{"formula": "TaPt2S2Se4", "sg": "P3m1", "case": "+2% uniaxial strain along [11-20]", "xc": "HSE06+D3(BJ)", "electronic density of states near the Fermi level (within about 0.2 eV) [states/eV per atom]": 0.189}
{"formula": "Ag2BiGaSe4", "sg": "P1", "case": "Cm ordering", "xc": "PBEsol", "remark": "doubtful: the cells may differ in a second way, such as a distortion that only some of them made, so their differences needn't come from the stated change", "calculated energy gap [eV]": 0.00}